ZrMo2O8 [Pmn21], under uniaxial strain of +2% in the [010] direction by hybrid DFT (HSE06) → calculated E_g (direct) 4.843 eV
CaMgC2N4 [P2/m] by hybrid DFT (HSE06) → calculated E_gap 4.96 eV
TiMoRu3Co3 [P4mm] by revTPSS → calculated E_gap 0.00 eV
KYSe2 [R3m] by SG4 → calculated E_gap 1.87 eV
Mg3HgS2Se2 [R3m] by DFT (r2SCAN) → formation energy from the elements -1.20 eV atom⁻¹
MgV2F6 [C2/m] by HSE06+D3(BJ) (remark: not the ground state) → net spin moment 0.67 μB per atom
Ta2NbHfN4 [Pmm2] by PET-OMat-S (machine-learned potential) → volume per atom 11.2 Å^3/atom
HfZrO4 [P-4m2] by TASK → calculated E_gap 5.49 eV
CuAl7 [Fmmm], with the lattice vectors of AgAl7 by MS-PBEl → density of states within about 0.2 eV of the Fermi energy 0.352 states/eV per atom
Th2NBiO [P3m1] by DFT (LDA) → calculated E_gap 0.00 eV
AsCrF6 [R-3] by DFT (PBEsol) → minimum optical phonon frequency ω_min at the Γ point (imaginary modes negative) 107.0 cm-1
NiSnF6 [R-3] by DFT (PBEsol) → calculated E_gap 1.24 eV
TiNi2Pb [Fm-3m] by DFT (LDA) → volume per atom 13.8 Å^3/atom
Ga4P3As [P3m1], -0.5% biaxial strain in the (11-20) plane by DFT (r2SCAN) → static dielectric constant ε_0 11.4
As2Se3 [P-3m1], at a pressure of 1 GPa by HSE06+D3 → lattice parameter a 3.718 angstrom, unit-cell parameter c 9.407 angstrom, theoretical density 5.701 g/cc, average nearest-neighbor distance ⟨d_NN⟩ 2.623 angstrom, shortest Se–neighbor distance in the first coordination shell 2.589 angstrom, longest Se bond length in the first coordination shell 2.761 angstrom [measured: As2Se3 (amorphous) at ambient pressure: density = 4.63 g/cm³]
CuAlCl4 [I-4] by DFT (PBEsol) → formation energy from the elements -1.20 eV atom⁻¹